* Hf2Ti2VN5 (R-3m): AM05 formation energy -1.65 eV/atom
* Ba2NF (R-3m): hybrid DFT (HSE06) (remark: doubtful: it includes the strain energy of another functional's geometry) formation energy -1.78 eV/atom
* YCuSe2 (P3m1): AM05 (remark: doubtful: it includes the strain energy of another functional's geometry) formation energy -1.20 eV/atom
* Cr2Te2BrI (Pmm2), sheet, 1 layer: DFT (LDA) (remark: doubtful: it includes the strain energy of another functional's geometry) formation energy -0.28 eV/atom
* Hf2TiSiC4 (P3m1): r²SCAN+D3(BJ)+SOC (remark: doubtful: it includes the strain energy of another functional's geometry) formation energy -0.30 eV/atom
* Nb12BiSb3 (Fm-3): MS2 (remark: doubtful: it includes the strain energy of another functional's geometry) formation energy -0.32 eV/atom
* Hf2SiAsTe2 (P-4m2), 2D form, 1 layer: HSE06+D3(BJ) (remark: doubtful: it includes the strain energy of another functional's geometry) formation energy -0.80 eV/atom
* CaRh2GeP (I4mm): hybrid DFT (HSE06) (remark: doubtful: it includes the strain energy of another functional's geometry) formation energy -1.07 eV/atom
* YRu2Ge2 (I4/mmm): DFT-PBEsol formation energy -0.67 eV/atom
* Sn3S3Se2Te (Cm), 2D form, 1 layer: DFT (LDA) (remark: doubtful: it includes the strain energy of another functional's geometry) formation energy -0.27 eV/atom
* TlInAs2P4Se12 (P1): DFT (LDA) (remark: doubtful: it includes the strain energy of another functional's geometry) formation energy -0.05 eV/atom
* BaMn2C2 (I4/mmm): DFT (LDA) (remark: doubtful: it includes the strain energy of another functional's geometry) formation energy -0.16 eV/atom